Formula  Space group  Theory  Result
orthorhombic Y2Co2IrB6  Cmmm  r²SCAN  Y 4d contribution to N(EF) in states per eV per Y atom 0.20; Co 3d contribution to N(EF) in states per eV per Co atom 0.82; Ir 5d contribution to N(EF) in states per eV per Ir atom 0.55; B 2p contribution to N(EF) in states per eV per B atom 0.21
Ag2HgGeTe2S2  Fmm2  r2SCAN+rVV10  S 3p contribution to N(EF) in states per eV per S atom 0.001
Sr6Au2N  P21/c  r²SCAN  Sr 4d contribution to N(EF) in states per eV per Sr atom 0.53; Au 5d contribution to N(EF) in states per eV per Au atom 0.030; N 2p contribution to N(EF) in states per eV per N atom 0.16
rhombohedral Ni3Zn2As  R-3m  r²SCAN  Ni 3d contribution to N(EF) in states per eV per Ni atom 0.73; Zn 3d contribution to N(EF) in states per eV per Zn atom 0.007; As 4s contribution to N(EF) in states per eV per As atom 0.052; As 4p contribution to N(EF) in states per eV per As atom 0.39
tetragonal YAuBi2  P4/nmm  r2SCAN+rVV10  Y 4d contribution to N(EF) in states per eV per Y atom 0.31; Au 5d contribution to N(EF) in states per eV per Au atom 0.054; Bi 6s contribution to N(EF) in states per eV per Bi atom 0.030; Bi 6p contribution to N(EF) in states per eV per Bi atom 0.37
tetragonal CaY2In9  P4/mmm  r²SCAN  Ca 3d contribution to N(EF) in states per eV per Ca atom 0.42; Y 4d contribution to N(EF) in states per eV per Y atom 0.62; In 5s contribution to N(EF) in states per eV per In atom 0.12; In 5p contribution to N(EF) in states per eV per In atom 0.30
monoclinic SrCa2Pd2  C2/c  r²SCAN  Sr 4d contribution to N(EF) in states per eV per Sr atom 0.56; Ca 3d contribution to N(EF) in states per eV per Ca atom 0.39; Pd 4d contribution to N(EF) in states per eV per Pd atom 0.096
orthorhombic Er6Co2Ga  Immm  r²SCAN  Er 5d contribution to N(EF) in states per eV per Er atom 0.61; Co 3d contribution to N(EF) in states per eV per Co atom 0.68; Ga 4s contribution to N(EF) in states per eV per Ga atom 0.027; Ga 4p contribution to N(EF) in states per eV per Ga atom 0.30
LaCu  Pm-3m  r²SCAN  La 5d contribution to N(EF) in states per eV per La atom 0.84; La 4f contribution to N(EF) in states per eV per La atom 0.12; Cu 3d contribution to N(EF) in states per eV per Cu atom 0.11
tetragonal Sc5Co4Ir  P4/mmm  r²SCAN  Sc 3d contribution to N(EF) in states per eV per Sc atom 0.20; Co 3d contribution to N(EF) in states per eV per Co atom 0.11; Ir 5d contribution to N(EF) in states per eV per Ir atom 0.081
tetragonal Ti4ZnSi7  I-4m2  r²SCAN  Ti 3d contribution to N(EF) in states per eV per Ti atom 0.83; Zn 3d contribution to N(EF) in states per eV per Zn atom 0.025; Si 3p contribution to N(EF) in states per eV per Si atom 0.11
Sr2CaPt4In3  P-4m2  r²SCAN  Sr 4d contribution to N(EF) in states per eV per Sr atom 0.38; Ca 3d contribution to N(EF) in states per eV per Ca atom 0.29; Pt 5d contribution to N(EF) in states per eV per Pt atom 0.28; In 5s contribution to N(EF) in states per eV per In atom 0.087; In 5p contribution to N(EF) in states per eV per In atom 0.60
monoclinic Hf2ZrFe2Pd2As4  Pm  r²SCAN  Hf 5d contribution to N(EF) in states per eV per Hf atom 0.23; Zr 4d contribution to N(EF) in states per eV per Zr atom 0.31; Fe 3d contribution to N(EF) in states per eV per Fe atom 0.27; Pd 4d contribution to N(EF) in states per eV per Pd atom 0.083; As 4s contribution to N(EF) in states per eV per As atom 0.004; As 4p contribution to N(EF) in states per eV per As atom 0.066
cubic Co2PtTe4  Fd-3m  r²SCAN  Co 3d contribution to N(EF) in states per eV per Co atom 0.38; Pt 5d contribution to N(EF) in states per eV per Pt atom 0.26; Te 5s contribution to N(EF) in states per eV per Te atom 0.010; Te 5p contribution to N(EF) in states per eV per Te atom 0.25
monoclinic La2CoCuGa  P2_1/m  r²SCAN  La 5d contribution to N(EF) in states per eV per La atom 0.93; La 4f contribution to N(EF) in states per eV per La atom 0.095; Co 3d contribution to N(EF) in states per eV per Co atom 0.59; Cu 3d contribution to N(EF) in states per eV per Cu atom 0.12; Ga 4s contribution to N(EF) in states per eV per Ga atom 0.032; Ga 4p contribution to N(EF) in states per eV per Ga atom 0.78
Y4BiAs2  Cmcm  r2SCAN+rVV10  Y 4d contribution to N(EF) in states per eV per Y atom 0.76; Bi 6s contribution to N(EF) in states per eV per Bi atom 0.004; Bi 6p contribution to N(EF) in states per eV per Bi atom 0.083; As 4s contribution to N(EF) in states per eV per As atom 0.004; As 4p contribution to N(EF) in states per eV per As atom 0.063